the Cl-transfer step from adsorbed Al(CH3)Cl to the Mo(111) surface, Al(CH3)Cl* → Al(CH3)* + Cl* was studied in optB88-vdW//rev-vdW-DF2 (remark: the same calculation in rev-vdW-DF2 missed its lab check), where its activation energy from the adsorbed reactant equals 0.19 eV.